DFT results

We ran r²SCAN on Al2 Co3 Hf1 (P4/mmm, No. 123) and found that its net magnetic moment μ is 0.00 Bohr magnetons per atom.
When C4H18Cl4MnN8O4 (P2_1/c, No. 14) is calculated with r²SCAN+rVV10, the net magnetic moment μ is 0.13 Bohr magnetons per atom.